Simulation summary

Within HSE06+D3, TlBi4O4Cl7 [C2221] is found to have a calculated band gap of 2.85 eV.
Within HSE06 hybrid DFT, Li2RaBaH6 [P4/mmm] is found to have a calculated band gap of 3.31 eV.
Within HSE06 hybrid DFT, scheelite-type silver pertechnetate [I41/a] is found to have a calculated band gap of 2.75 eV.
Within r2SCAN meta-GGA, SrGaC3 [P6/mmm] is found to have a calculated band gap of 0.00 eV.